First-principles data

Ti2Ni3Cu in P-3m1; PET-OMat-S (machine-learned potential); ΔHf -0.3 eV/atom
BaClBr in Pnma, orthorhombic, neutral Cl-on-Br antisite, cell size N_atoms = 24; r2SCAN meta-GGA; calculated largest energy gap near the Fermi level 5.445 eV; calculated ε(lowest unoccupied) − ε(highest occupied) 5.445 eV